Simulation summary

Within r²SCAN+rVV10, Bi3SCl7 in P3m1, no. 156 is found to have an electron density-of-states effective mass of 0.97 m0, a CB effective density of states at room temperature of 2.4e+19 cm^-3, a CB1–CB2 separation of 0.58 eV, a hole mass of 4.7 m0, an effective hole mass for density of states calculations of 11 m0 and a 300 K effective density of valence-band states NV of 8.8e+20 cm^-3. Within r²SCAN+U, SrCo3O(PO4)3 in P21/m, no. 11 is found to have an electron density-of-states effective mass of 10 m0, a CB effective density of states at room temperature of 8.1e+20 cm^-3, a splitting between the lowest CB and the next like-spin CB of 0.30 eV, a hole mass of 33 m0, an effective hole mass for density of states calculations of 15 m0 and a 300 K effective density of valence-band states NV of 1.4e+21 cm^-3. Within r2SCAN, Tl2YPuO6 in Fm-3m, no. 225 is found to have an electron density-of-states effective mass of 28 m0, a CB effective density of states at room temperature of 3.7e+21 cm^-3, a splitting between the lowest CB and the next like-spin CB of 0.00 eV, a hole mass of 0.61 m0, an effective hole mass for density of states calculations of 1.6 m0 and a 300 K effective density of valence-band states NV of 5.3e+19 cm^-3. Within r2SCAN, bradleyite (Na3Mg(CO3)(PO4)) is found to have an electron density-of-states effective mass of 0.61 m0, a CB effective density of states at room temperature of 1.2e+19 cm^-3, a CB1–CB2 separation of 0.96 eV, a hole mass of 11 m0, an effective hole mass for density of states calculations of 14 m0 and a 300 K effective density of valence-band states NV of 1.3e+21 cm^-3. alpha-FeSO4 was studied in r²SCAN+U, where its electron density-of-states effective mass equals 10 m0, its CB effective density of states at room temperature equals 8.2e+20 cm^-3, its splitting between the lowest CB and the next like-spin CB equals 0.05 eV, its effective hole mass for density of states calculations equals 26 m0, its 300 K effective density of valence-band states NV equals 3.3e+21 cm^-3 and its energy offset ΔE to the next same-spin valence band equals 0.03 eV. Within r2SCAN, Na2HgZnF8 in P-1, no. 2 is found to have an electron density-of-states effective mass of 17 m0, a CB effective density of states at room temperature of 1.7e+21 cm^-3, a splitting between the lowest CB and the next like-spin CB of 0.63 eV, a hole mass of 14 m0, an effective hole mass for density of states calculations of 19 m0 and a 300 K effective density of valence-band states NV of 2.1e+21 cm^-3. ZnO in R3m was studied in r2SCAN, where its electron density-of-states effective mass equals 0.19 m0, its CB effective density of states at room temperature equals 2.1e+18 cm^-3, its CB1–CB2 separation equals 3.25 eV, its hole mass equals 1.9 m0, its effective hole mass for density of states calculations equals 3.0 m0 and its 300 K effective density of valence-band states NV equals 1.3e+20 cm^-3. Measurements on ZnO (P63mc) find a hole mass of 0.59 m_e (overall value). Cs2MgI2Br2 in I4/mmm, no. 139 was studied in r²SCAN+rVV10, where its electron density-of-states effective mass equals 0.70 m0, its CB effective density of states at room temperature equals 1.5e+19 cm^-3, its CB1–CB2 separation equals 0.61 eV, its hole mass equals 0.97 m0, its effective hole mass for density of states calculations equals 2.1 m0 and its 300 K effective density of valence-band states NV equals 7.6e+19 cm^-3. C13H8CuF3N2Se in C2/m, no. 12 was studied in r²SCAN+rVV10, where its electron density-of-states effective mass equals 5.2 m0, its CB effective density of states at room temperature equals 2.9e+20 cm^-3, its CB1–CB2 separation equals 0.03 eV, its effective hole mass for density of states calculations equals 16 m0, its 300 K effective density of valence-band states NV equals 1.6e+21 cm^-3 and its energy spacing of the two uppermost valence bands equals 0.20 eV. Na3BaSr2BiSb2 in Amm2, no. 38 was studied in r²SCAN+rVV10, where its electron density-of-states effective mass equals 0.51 m0, its CB effective density of states at room temperature equals 9.1e+18 cm^-3, its CB1–CB2 separation equals 0.06 eV, its hole mass equals 0.54 m0, its effective hole mass for density of states calculations equals 0.75 m0 and its 300 K effective density of valence-band states NV equals 1.6e+19 cm^-3. Within r²SCAN+rVV10, Ca3Br5Cl in Cmmm, no. 65 is found to have an electron density-of-states effective mass of 0.86 m0, a CB effective density of states at room temperature of 2e+19 cm^-3, a CB1–CB2 separation of 0.04 eV, a hole mass of 2.4 m0, an effective hole mass for density of states calculations of 2.1 m0 and a 300 K effective density of valence-band states NV of 7.8e+19 cm^-3. Within r2SCAN, Al2AsP in P-4m2 is found to have an electron density-of-states effective mass of 0.32 m0, a CB effective density of states at room temperature of 4.4e+18 cm^-3, a CB1–CB2 separation of 0.46 eV, a hole mass of 0.54 m0, an effective hole mass for density of states calculations of 1.7 m0 and a 300 K effective density of valence-band states NV of 5.4e+19 cm^-3. CsPmMgTe3 in P21/m was studied in r²SCAN+rVV10, where its electron density-of-states effective mass equals 0.86 m0, its CB effective density of states at room temperature equals 2e+19 cm^-3, its CB1–CB2 separation equals 0.40 eV, its hole mass equals 0.91 m0, its effective hole mass for density of states calculations equals 1.8 m0 and its 300 K effective density of valence-band states NV equals 6.1e+19 cm^-3. CePuH2Cl4 in P-6m2, no. 187 was studied in r²SCAN+rVV10, where its electron density-of-states effective mass equals 16 m0, its CB effective density of states at room temperature equals 1.6e+21 cm^-3, its splitting between the lowest CB and the next like-spin CB equals 0.09 eV, its hole mass equals 42 m0, its effective hole mass for density of states calculations equals 16 m0 and its 300 K effective density of valence-band states NV equals 1.7e+21 cm^-3. Within r²SCAN+U, SrLaMnWO6 in I-4, no. 82 is found to have an electron density-of-states effective mass of 4.9 m0, a CB effective density of states at room temperature of 2.7e+20 cm^-3, a splitting between the lowest CB and the next like-spin CB of 0.00 eV, a hole mass of 4.3 m0, an effective hole mass for density of states calculations of 6.2 m0 and a 300 K effective density of valence-band states NV of 3.9e+20 cm^-3. Within r²SCAN+rVV10, Cs2ReBr2Cl4 in I4/mmm is found to have an electron density-of-states effective mass of 5.7 m0, a CB effective density of states at room temperature of 3.4e+20 cm^-3, a splitting between the lowest CB and the next like-spin CB of 0.00 eV, a hole mass of 4.8 m0, an effective hole mass for density of states calculations of 5.7 m0 and a 300 K effective density of valence-band states NV of 3.4e+20 cm^-3. Within r²SCAN+rVV10, CuAl2Se3I in Cm, no. 8 is found to have an electron density-of-states effective mass of 0.24 m0, a CB effective density of states at room temperature of 3e+18 cm^-3, a CB1–CB2 separation of 0.24 eV, a hole mass of 1.2 m0, an effective hole mass for density of states calculations of 2.1 m0 and a 300 K effective density of valence-band states NV of 7.9e+19 cm^-3. Pu(HPO3)2 in P-3m1, no. 164 was studied in r²SCAN+rVV10, where its electron density-of-states effective mass equals 29 m0, its CB effective density of states at room temperature equals 3.8e+21 cm^-3, its splitting between the lowest CB and the next like-spin CB equals 0.18 eV, its effective hole mass for density of states calculations equals 38 m0, its 300 K effective density of valence-band states NV equals 6e+21 cm^-3 and its energy offset ΔE to the next same-spin valence band equals 0.00 eV. Within r2SCAN, Li2SnN2 in P-3m1, no. 164 is found to have an electron density-of-states effective mass of 0.27 m0, a CB effective density of states at room temperature of 3.6e+18 cm^-3, a CB1–CB2 separation of 2.33 eV, a hole mass of 0.85 m0, an effective hole mass for density of states calculations of 5.0 m0 and a 300 K effective density of valence-band states NV of 2.8e+20 cm^-3. In2SiF6 in P-3m1, no. 164 was studied in r2SCAN, where its electron density-of-states effective mass equals 1.6 m0, its CB effective density of states at room temperature equals 5e+19 cm^-3, its CB1–CB2 separation equals 0.37 eV, its hole mass equals 2.8 m0, its effective hole mass for density of states calculations equals 13 m0 and its 300 K effective density of valence-band states NV equals 1.1e+21 cm^-3. Rb2AgNp3S8 in P1, no. 1 was studied in r²SCAN+rVV10, where its electron density-of-states effective mass equals 5.6 m0, its CB effective density of states at room temperature equals 3.3e+20 cm^-3, its splitting between the lowest CB and the next like-spin CB equals 0.07 eV, its separation between the spin-up and spin-down conduction band minima equals 1.03 eV, its hole mass equals 1.7 m0 and its effective hole mass for density of states calculations equals 2.0 m0. Within r2SCAN, Mg2Se3O8 in C2/c, no. 15 is found to have an electron density-of-states effective mass of 4.6 m0, a CB effective density of states at room temperature of 2.5e+20 cm^-3, a CB1–CB2 separation of 0.40 eV, a hole mass of 5.6 m0, an effective hole mass for density of states calculations of 9.2 m0 and a 300 K effective density of valence-band states NV of 7e+20 cm^-3. CsSbF6 in R-3, no. 148 was studied in r2SCAN, where its electron density-of-states effective mass equals 0.86 m0, its CB effective density of states at room temperature equals 2e+19 cm^-3, its CB1–CB2 separation equals 4.60 eV, its hole mass equals 31 m0, its effective hole mass for density of states calculations equals 38 m0 and its 300 K effective density of valence-band states NV equals 5.8e+21 cm^-3. C12H13F3N2O5 in P1, no. 1 was studied in r²SCAN+rVV10, where its electron density-of-states effective mass equals 5.5 m0, its CB effective density of states at room temperature equals 3.2e+20 cm^-3, its CB1–CB2 separation equals 0.16 eV, its hole mass equals 14 m0, its effective hole mass for density of states calculations equals 13 m0 and its 300 K effective density of valence-band states NV equals 1.1e+21 cm^-3.